Simulation summary

crystal & symmetry & case & method & remark & result & experimental value \\
\hline
AlInN2 & No. 33 & (110) slab & r²SCAN & - & surface energy γ 1.89 J/m2 & - \\
Fe3Si2O8 & P21/c & - & HSE & - & largest atomic magnetic moment 4.02 μ_B; magnetisation μ0M 0.00 T; energy gain of the FM state over the most stable alternative spin configuration -65 meV per magnetic atom & - \\
Na3Ca4(PO4)3(TeO3) & P63 & - & HSE & - & theoretical minimum direct energy gap 6.26 eV & - \\
Sc2S3 & No. 167 & - & HSE & - & theoretical bandgap 2.59 eV & Sc2S3 (Fddd): band gap = 2.8 eV \\
FeErF6 & No. 225 & - & r²SCAN & 4f moments left out; the magnetic order is undecided & net magnetic moment μ 0.62 μ_B/atom & - \\
SrCu3Ru4O12 & Im-3 & - & r²SCAN & - & calculated density 7.04 g/cm3; energy above the convex hull of competing phases -1 meV atom⁻¹; E_coh per atom 4.92 eV per atom; DOS at EF 0.31 per eV per atom & - \\
BaSc2Se4O12 & No. 2 & - & r2SCAN+rVV10 & - & K0 47 GPa & - \\
half-Heusler SnPtTi & - & - & HSE & - & E_f -0.97 eV per atom & - \\
Al2MgSe2S2 & No. 166 & - & r²SCAN & - & E_f -1.20 eV per atom & - \\
InGeSe & No. 166 & - & DD-RSH-CAM with spin-orbit coupling & - & theoretical bandgap 0.91 eV & - \\
V2UO6 & No. 162 & - & r²SCAN & - & net magnetic moment μ 0.44 μ_B/atom & - \\
In5P3S3 & No. 25 & - & G0W0@HSE06 & - & min. Eg^dir (G0W0, HSE06 start) 2.05 eV; Eg^dir − Eg (HSE06+G0W0) 0.00 eV & - \\
CsTe4 & P21/c & - & r2SCAN+rVV10 & - & G-modulus 8 GPa; Young modulus 20 GPa & - \\
Mn6ScGe6 & No. 191 & - & r²SCAN & - & K0 139 GPa & - \\
antiperovskite PdCo3N & - & (100) slab & r²SCAN & - & surface energy γ 1.97 J/m2 & - \\
orthorhombic SiS2 & - & - & HSE & - & theoretical bandgap 3.84 eV & - \\